Simulation summary

crystal, space group, system, functional, remark, result
reaction Ru(acac)2(CO)2* → Ru(acac)2(CO)* + CO* on Ru(0001) precovered with 12.6 Si per nm², -, "1.59 nm² cell, acac: acetylacetonate", rev-vdW-DF2, this method missed its lab check on clean surfaces' barriers; the layer has a lower arrangement that the search missed; the search may have missed a lower arrangement of the layer; DFT didn't follow the whole path, E_TS relative to the gas-phase reactant -0.08 eV
amorphous HfO2 with 6.7 OH per nm², -, "reaction SnCl4 → SnCl3* + Cl*, 1.19 nm² cell, gas at 10 Pa", transition-state theory on optB88-vdW//r2SCAN+rVV10, r2SCAN+rVV10 missed its lab check on sticking probabilities; one patch of a glass that a learned potential made, log10 of the forward rate constant from the adsorbed state (s⁻¹) at 250 °C 4.0
the gas-phase ion-pair formation e⁻ + SbF2 → SbF⁺ + F⁻ + e⁻, -, -, ωB97M-V//ωB97X-D3(BJ), not checked against measurements, 0 K thermochemical limit for the reaction 9.74 eV
gaseous GeHF2, -, name: difluorogermyl radical, ωB97X-D3(BJ), -, d(Ge–H) 1.558 Å; germanium–fluorine distance (centre to ligand) 1.736 Å; fluorine–germanium–fluorine angle 104 °; F-Ge-H bond angle 107 °
gas-phase reaction W(CO)5(OH2) → W(CO)5 + H2O, -, -, ωB97M(2)//PBE0-D3(BJ), this method missed its lab check, DH_298 (bond dissociation enthalpy) 90.9 kJ mol⁻¹
Si vacancy with added 3 H near the interface of HfO2/SiO2 on Si0.75Ge0.25(001) strained to Si, -, "depth 3.1 Å in Si0.75Ge0.25 from interface 1, upper Si0.75Ge0.25(001)/SiO2 interface", TASK, one site in one model; the same calculation in HSE06 missed its lab check, "ε(0/-1) − E_VBM, Si0.75Ge0.25 0.66 eV"
α-As2Te3, C2/m, interstitial H, r2SCAN+rVV10, -, "d_min(H–Te), q = +1 1.70 Å; d_min(H–As), q = -1 1.56 Å"
"Langmuir–Hinshelwood step RhCl(PF3)2* + SiCl3* → Rh(PF3)2* + SiCl4* on the Si termination of RhSi(011) (structure type MnP, lattice constants b < a < c)", -, -, RPBE//rev-vdW-DF2, further bonds break past the saddle, activation energy relative to the separately adsorbed reactants 1.24 eV
"NH2 on unpassivated CoSi2(111), Si-Co-Si trilayer-terminated", -, "not dissociated, surface concentration 0.91E14 cm-2", r2SCAN+rVV10, not checked against measurements, "E_slab+ads − E_slab − E_ads,free -3.67 eV"
gas-phase dissociative ionization e⁻ + BH2(vinyl) → BH(vinyl)⁺ + H + 2 e⁻, -, -, PBE0-D3(BJ)//ωB97X-D3(BJ), not checked against measurements, 0 K thermochemical limit for the reaction 11.27 eV
(111)-oriented bixbyite In2O3 with a clean surface, -, "reaction In* + TiF4(g) → [1 Ti in In's place, with 1 F adsorbed]* + InF3(g) at a top In atom (originally bonded to 5 O), 1.78 nm² supercell", RPBE//r2SCAN+rVV10, not checked against measurements, energy change of the conversion reaction 1.42 eV
amorphous In-Ga-Zn-O (In:Ga:Zn = 2:1:1), -, "Ga atom (bonded to 5 O at 1.84 to 2.23 Å), quenched structure 1, no defects", r2SCAN with semicore states, "such values missed their lab check; a learned potential made the glass; the sign means little, as η is near 1", ⁷¹Ga C_Q -27.7 MHz